* rhodium in Fm3̄m, C–vacancy complex, C coordinated by 5 Rh: r2SCAN (remark: not checked against measurements) ZPE-uncorrected E_bind(C_i–vacancy) with attraction taken as positive 0.51 eV, interstitial C–vacancy binding energy including zero-point energy (positive = attractive) 0.52 eV
* ZrN in Fm-3m, C trapped at a vacancy of Zr, C next to 1 N, host N displaced off the lattice sites: r2SCAN+rVV10 on rescaled r2SCAN geometries (remark: not checked against measurements) ZPE-uncorrected E_bind(C_i–vacancy) with attraction taken as positive 0.97 eV, zero-point-corrected vacancy binding energy E_bind of interstitial C (ZPE from r2SCAN, positive when binding is favorable) 0.93 eV
* ruthenium in P6₃/mmc, C–vacancy complex, C coordinated by 5 Ru: PBEsol on rescaled r2SCAN geometries (remark: not checked against measurements) ZPE-uncorrected E_bind(C_i–vacancy) with attraction taken as positive 0.97 eV, zero-point-corrected vacancy binding energy E_bind of interstitial C (ZPE from r2SCAN, positive when binding is favorable) 0.98 eV
* rhodium aluminide in Pm3̄m, one C atom captured by the Rh monovacancy, C with 4 Al and 1 Rh neighbors: r2SCAN+rVV10 on rescaled r2SCAN geometries (remark: not checked against measurements) ZPE-uncorrected E_bind(C_i–vacancy) with attraction taken as positive 1.36 eV, zero-point-corrected vacancy binding energy E_bind of interstitial C (ZPE from r2SCAN, positive when binding is favorable) 1.38 eV
* Nb in Im-3m, C trapped at a vacancy, C next to 6 Nb: r2SCAN (remark: not checked against measurements) ZPE-uncorrected E_bind(C_i–vacancy) with attraction taken as positive 0.40 eV, interstitial C–vacancy binding energy including zero-point energy (positive = attractive) 0.40 eV
* titanium trialuminide in I4/mmm, one C atom captured by the Ti monovacancy, C with 4 Al and 1 Ti neighbors: PBEsol on rescaled r2SCAN geometries (remark: not checked against measurements; a site further from the vacancy may bind it more) ZPE-uncorrected E_bind(C_i–vacancy) with attraction taken as positive -0.48 eV, zero-point-corrected vacancy binding energy E_bind of interstitial C (ZPE from r2SCAN, positive when binding is favorable) -0.47 eV
* CoAl in Pm-3m, C trapped at a vacancy of Co, C next to 1 Co and 4 Al: PBEsol on rescaled r2SCAN geometries (remark: not checked against measurements; run without spin, though r2SCAN would give the crystal moments) ZPE-uncorrected E_bind(C_i–vacancy) with attraction taken as positive 0.33 eV, zero-point-corrected vacancy binding energy E_bind of interstitial C (ZPE from r2SCAN, positive when binding is favorable) 0.37 eV
* trinickel aluminide in Pm3̄m, one C atom captured by the Al monovacancy, C coordinated by 6 Ni: RPBE on rescaled r2SCAN geometries (remark: not checked against measurements; run without spin, though r2SCAN would give the crystal moments) ZPE-uncorrected E_bind(C_i–vacancy) with attraction taken as positive 0.13 eV, zero-point-corrected vacancy binding energy E_bind of interstitial C (ZPE from r2SCAN, positive when binding is favorable) 0.14 eV
* tantalum nitride in P6̄m2, one C atom captured by the Ta monovacancy, C coordinated to 1 N, host N in off-lattice positions: r2SCAN (remark: not checked against measurements) ZPE-uncorrected E_bind(C_i–vacancy) with attraction taken as positive 2.91 eV, interstitial C–vacancy binding energy including zero-point energy (positive = attractive) 2.94 eV
* dititanium nitride in P4₂/mnm, one C atom captured by the N monovacancy, C coordinated by 6 Ti: RPBE on rescaled r2SCAN geometries (remark: not checked against measurements; the lowest interstitial has a host atom off its site, which may take a high barrier to reach; in the undisturbed crystal it would dissolve less, bind to vacancies much more strongly and perhaps move faster) ZPE-uncorrected E_bind(C_i–vacancy) with attraction taken as positive 1.96 eV, zero-point-corrected vacancy binding energy E_bind of interstitial C (ZPE from r2SCAN, positive when binding is favorable) 1.96 eV
* titanium monosilicide in Pnma, one C atom captured by the Si monovacancy, C with 7 Ti and 2 Si neighbors: r2SCAN+rVV10 on rescaled r2SCAN geometries (remark: not checked against measurements) ZPE-uncorrected E_bind(C_i–vacancy) with attraction taken as positive 2.55 eV, zero-point-corrected vacancy binding energy E_bind of interstitial C (ZPE from r2SCAN, positive when binding is favorable) 2.61 eV
* OsAl in Pm3̄m, one C atom captured by the Os monovacancy, C with 2 Al and 3 Os neighbors: PBEsol on rescaled r2SCAN geometries (remark: not checked against measurements) ZPE-uncorrected E_bind(C_i–vacancy) with attraction taken as positive 0.15 eV, zero-point-corrected vacancy binding energy E_bind of interstitial C (ZPE from r2SCAN, positive when binding is favorable) 0.15 eV
* ruthenium monosilicide in Pm3̄m, one C atom captured by the Ru monovacancy, C with 2 Si and 3 Ru neighbors: r2SCAN+rVV10 on rescaled r2SCAN geometries (remark: not checked against measurements) ZPE-uncorrected E_bind(C_i–vacancy) with attraction taken as positive 1.02 eV, zero-point-corrected vacancy binding energy E_bind of interstitial C (ZPE from r2SCAN, positive when binding is favorable) 1.02 eV
* CoSi in P213, C trapped at a vacancy of Si, C next to 7 Co: r2SCAN+rVV10 on rescaled r2SCAN geometries (remark: not checked against measurements) ZPE-uncorrected E_bind(C_i–vacancy) with attraction taken as positive 3.25 eV, zero-point-corrected vacancy binding energy E_bind of interstitial C (ZPE from r2SCAN, positive when binding is favorable) 3.32 eV
* platinum dialuminide in Fm3̄m, one C atom captured by the Al monovacancy, C coordinated by 4 Al and 1 Pt, host Pt displaced from the lattice sites: r2SCAN (remark: not checked against measurements; a lower, broken-up form of the interstitial isn't counted) ZPE-uncorrected E_bind(C_i–vacancy) with attraction taken as positive 1.05 eV, interstitial C–vacancy binding energy including zero-point energy (positive = attractive) 1.07 eV